{"compound": "TiBr4 on unpassivated TiN(100)", "system": "coverage 0.86 per nm², intact", "method": "r2SCAN+rVV10", "min. d(Br–Ti), adsorbate Br to surface Ti [Å]": 2.66, "min. d(Ti–N), adsorbate Ti to surface N [Å]": 1.97, "largest change in Br-Ti bond length on adsorption [Å]": 0.219}
{"compound": "Si-terminated TiSi(210) slab with SiHBr3 adsorbed (bulk axes b < c < a)", "method": "rev-vdW-DF2", "remark": "some starts fell apart, so it may be short-lived", "minimum bond length from adsorbed-species bromine to surface titanium [Å]": 2.67, "minimum bond length from adsorbed-species silicon to surface titanium [Å]": 2.50, "shortest bond from adsorbate Si to surface Si [Å]": 2.83, "minimum bond length from adsorbed-species hydrogen to surface titanium [Å]": 1.81, "longest Br-Si bond length in the adsorbate [Å]": 2.47, "Si–H bond distance in the adsorbate [Å]": 1.67}
{"compound": "HBr adsorbed on bare Ti(0001)", "system": "coverage 0.84 per nm², intact", "method": "rev-vdW-DF2", "remark": "the program warned about an electronic state; at best metastable, as a reacted form is lower in r2SCAN+rVV10", "min. d(Br–Ti), adsorbate Br to surface Ti [Å]": 2.66}
{"compound": "SiBr4 adsorbed on Si/Ti-terminated C54-TiSi2(131) (axes a < b < c)", "method": "rev-vdW-DF2", "remark": "a pose with a barely broken bond is lower; some starts fell apart, so it may be short-lived", "minimum bond length from adsorbed-species bromine to surface titanium [Å]": 2.63, "longest Br-Si bond length in the adsorbate [Å]": 2.42}